- a shorted capacitor of tetragonal (P4mm) PbTiO3 (001) between Rh(001) electrodes, 16 cation planes thick, ending in TiO2 below and PbO above, fcc Rh strained to fit the film, abrupt single-domain model, polarized toward the top interface: LDA on r2SCAN+rVV10 geometries (remark: not checked against measurements) electric field across the film thickness (negative when opposing the polarisation) 0.0 MV/cm
- Zn_6 cluster supported on a WS₂ monolayer, most stable isomer not lying flat on the surface: r2SCAN+rVV10 minimum intra-cluster Zn-Zn bond length 2.53 angstrom, nearest-neighbor distance to a surface S atom 2.94 angstrom, Q_Bader of the cluster 0.38 e, sum of the Hirshfeld spin moments of the cluster atoms 0.0 μB, adhesion energy relative to the free cluster frozen in its supported geometry (positive = bound) 1.10 eV